Simulation summary

With LC-ωPBE-D3(BJ)/SMD//B3LYP-D4, we obtain for the aqueous cleavage of the Si-O bond of Si(OH)2-O in the ring Si(OH)2O(Si(OH)2O)3 (a cluster model of SiO2) by acid hydrolysis with H3O⁺ (3 further explicit waters, etchant at 1 mol/L, associative path) (remark: this method missed its lab check; probably too high, as the hydronium must stay beside the bond) a Gibbs energy change ΔG for forming the prereaction complex from the separated reactants at 25 °C of 18.7 kJ/mol, a G_rel of the 1st intermediate (adduct, T = 25 °C, referenced to separated reactants) of 73.2 kJ/mol, a Gibbs free energy change from the separated reactants to the second intermediate, an adduct, at 25 °C of 82.2 kJ/mol, a G_rel of the 3rd TS (Si–O bond scission with H transfer, T = 25 °C, zero at isolated reactants) of 87.9 kJ/mol and a relative Gibbs energy of the post-reaction complex (25 °C, separated reactants as zero) of 41.9 kJ/mol.